Simulation summary

Compound, Space group, System, Theory, Calculated smallest direct gap [eV]
Tl2PdHgCl6, C2/m, +4.5% shear strain between [001] and [010], HSE06, 2.924
CsRbLi2Te2, P4mm, -, evGW0@PBEsol, 3.691